Simulation summary

short-circuited Pt(111)/wurtzite Al0.67Sc0.33N(0001)/Pt(111) capacitor, 8 cation planes thick, ordered alloy with zigzag chains of the rarer cation, fcc Pt strained to fit the film, abrupt single-domain model, polarized from bottom to top, with one N vacancy in the layer of cation plane 7 from the bottom, one per 55 Å², neutral cell, planes counted from the interface that the polarization points away from by r²SCAN+rVV10 (remark: not checked against measurements) → average cation Bader charge in cation layer 1 2.23 e, average cation Bader charge in cation layer 2 2.23 e, average cation Bader charge in cation layer 3 2.23 e, average cation Bader charge in cation layer 4 2.23 e, average cation Bader charge in cation layer 5 2.23 e, average cation Bader charge in cation layer 6 2.22 e
RuAl(110)/Pca2_1-Hf0.5Zr0.5O2(001)/RuAl(110) heterostructure under short-circuit boundary conditions, 8 cation planes thick, ordered alloy, CsCl-type RuAl strained to fit the film, abrupt single-domain model, polarization counted from cubic fluorite, with 1 O added for each outermost cation at its top interface, polarized toward the top interface, planes counted from the interface that the polarization points away from by r²SCAN+rVV10 (remark: not checked against measurements) → average cation Bader charge in cation layer 1 2.49 e, average cation Bader charge in cation layer 2 2.67 e, average cation Bader charge in cation layer 3 2.67 e, average cation Bader charge in cation layer 4 2.67 e, average cation Bader charge in cation layer 5 2.67 e, average cation Bader charge in cation layer 6 2.67 e
a shorted capacitor of polar (Pca21) Hf0.5Zr0.5O2 (001) between Ta-ended TaN(111) electrodes, 8 cation planes thick, ordered alloy, rock-salt TaN strained to fit the film, abrupt single-domain model, polarization counted from cubic fluorite, with 1/2 O removed and 1/2 F added for each outermost cation at its top interface, polarized toward the top interface, planes counted from the interface that the polarization points away from by r²SCAN+rVV10 (remark: not checked against measurements; an electrode reconstructed) → average cation Bader charge in cation layer 1 2.32 e, average cation Bader charge in cation layer 2 2.66 e, average cation Bader charge in cation layer 3 2.67 e, average cation Bader charge in cation layer 4 2.67 e, average cation Bader charge in cation layer 5 2.67 e, average cation Bader charge in cation layer 6 2.67 e